DFT results

DFT (r2SCAN) predicts that Al3Sc (Pm-3m) (L12 structure, in tension along [211], other stresses relaxed) has a volumetric strain at a tensile strain of 15% of 9.9 %.
HSE06 on r2SCAN geometries gives an In atom (bonded to 6 O; 2.55 Å from the defect) at interstitial H (charge +1; as a hydroxyl; nearest metals In at 2.5 Å, Zn at 2.5 Å, In at 2.6 Å, In at 2.8 Å and In at 3.0 Å) in amorphous In-Ga-Zn oxide (In:Ga:Zn = 4:1:1) (remark: such values missed their lab check, which had only other elements; a learned potential made the glass) a ¹¹⁵In quadrupole coupling C_Q (eQV_zz/h) of -317 MHz.